Simulation summary

DFT (r2SCAN) run on Rh3PtSn2 (space group Pmc21) finished: density of states at the Fermi energy including spin-orbit interaction = 0.59 per eV per atom
r²SCAN+rVV10 run on tetragonal Ba2MgPt3Sb4 (space group P-4m2, #115) finished: density of states at the Fermi energy including spin-orbit interaction = 0.28 per eV per atom
DFT (r2SCAN) run on MgPd3Au3 (space group P63/m) finished: density of states at the Fermi energy including spin-orbit interaction = 0.32 per eV per atom
DFT (r2SCAN) run on monoclinic FePd3Pt2 (space group P2_1/m, #11) finished: density of states at the Fermi energy including spin-orbit interaction = 0.80 per eV per atom
DFT (r2SCAN) run on orthorhombic Sc4HfAs5 (space group Immm, #71) finished: density of states at the Fermi energy including spin-orbit interaction = 0.20 per eV per atom
DFT (r2SCAN) run on tetragonal Pd14SnSb (space group P4/mmm, #123) finished: density of states at the Fermi energy including spin-orbit interaction = 0.77 per eV per atom
DFT (r2SCAN) run on orthorhombic Hf6Fe5Co (space group Immm, #71) finished: density of states at the Fermi energy including spin-orbit interaction = 0.34 per eV per atom, atomisation energy per atom including spin-orbit effects = 5.51 eV/atom
DFT (r2SCAN) run on IrPd5 (space group Cmmm) finished: density of states at the Fermi energy including spin-orbit interaction = 1.48 per eV per atom
r²SCAN+rVV10 run on Cs6AuH4 (space group Cmcm) finished: density of states at the Fermi energy including spin-orbit interaction = 0.40 per eV per atom
DFT (r2SCAN) run on orthorhombic ZrIrGa4 (space group Cmcm, #63) finished: density of states at the Fermi energy including spin-orbit interaction = 0.33 per eV per atom
DFT (r2SCAN) run on orthorhombic La2Ir3In5 (space group Cmc2_1, #36) finished: density of states at the Fermi energy including spin-orbit interaction = 0.53 per eV per atom
DFT (r2SCAN) run on tetragonal Hf2Ni9Zn (space group P4/mmm, #123) finished: density of states at the Fermi energy including spin-orbit interaction = 0.42 per eV per atom, atomisation energy per atom including spin-orbit effects = 4.91 eV/atom
DFT (r2SCAN) run on rhombohedral BaCa2Pt7B2 (space group R-3m, #166) finished: density of states at the Fermi energy including spin-orbit interaction = 0.24 per eV per atom
DFT (r2SCAN) run on tetragonal Mg3WPd12 (space group P4/mmm, #123) finished: density of states at the Fermi energy including spin-orbit interaction = 0.66 per eV per atom
DFT (r2SCAN) run on cubic RhPtSb (space group F-43m, #216) finished: density of states at the Fermi energy including spin-orbit interaction = 0.78 per eV per atom
DFT (r2SCAN) run on ScNiRhPt (space group Pmmm) finished: density of states at the Fermi energy including spin-orbit interaction = 0.66 per eV per atom, atomisation energy per atom including spin-orbit effects = 5.50 eV/atom
DFT (r2SCAN) run on orthorhombic LaPtIn4 (space group Cmcm, #63) finished: density of states at the Fermi energy including spin-orbit interaction = 0.32 per eV per atom
r²SCAN+rVV10 run on monoclinic Ba4AgAuI2 (space group P2/m, #10) finished: density of states at the Fermi energy including spin-orbit interaction = 0.22 per eV per atom
DFT (r2SCAN) run on monoclinic Zr2Ti3Sn4 (space group P2_1/c, #14) finished: density of states at the Fermi energy including spin-orbit interaction = 0.70 per eV per atom
DFT (r2SCAN) run on tetragonal La2RhGa4Sn2 (space group I4/mmm, #139) finished: density of states at the Fermi energy including spin-orbit interaction = 0.42 per eV per atom
DFT (r2SCAN) run on tetragonal Mg4IrPt3 (space group P4/mmm, #123) finished: density of states at the Fermi energy including spin-orbit interaction = 0.18 per eV per atom, atomisation energy per atom including spin-orbit effects = 4.32 eV/atom
DFT (r2SCAN) run on SrPtSn (space group C2/m) finished: density of states at the Fermi energy including spin-orbit interaction = 0.43 per eV per atom
DFT (r2SCAN) run on tetragonal TaV2Mo (space group P4/mmm, #123) finished: density of states at the Fermi energy including spin-orbit interaction = 1.15 per eV per atom
DFT (r2SCAN) run on La2Mg4RuPt (space group Amm2) finished: density of states at the Fermi energy including spin-orbit interaction = 0.65 per eV per atom, atomisation energy per atom including spin-orbit effects = 3.68 eV/atom